First-principles data

According to r2SCAN+U, Cs2Cr2OF5 (Fmm2) has a maximum atomic magnetic moment μ_max of 2.88 μB, a μ_0M_s of 0.00 T and an energy change from FM to the most stable non-FM ordering of -81 meV per magnetic atom.